Simulation summary

La2Pd4Ge3Si (P-4m2)
functional: DFT (r2SCAN)
bandwidth of hyperbolic dispersion: 0.00 eV
mean interband ε″ (800–2500 nm): 33

YNi4ZnGa2 (R-3m)
functional: DFT (r2SCAN)
bandwidth of hyperbolic dispersion: 0.00 eV
mean interband ε″ (800–2500 nm): 43

BaNi3Ag2 (P6/mmm)
functional: DFT (r2SCAN)
bandwidth of hyperbolic dispersion: 0.00 eV
mean interband ε″ (800–2500 nm): 31

Cu3Zn (P63/mmc)
functional: DFT (r2SCAN)
bandwidth of hyperbolic dispersion: 0.00 eV
mean interband ε″ (800–2500 nm): 15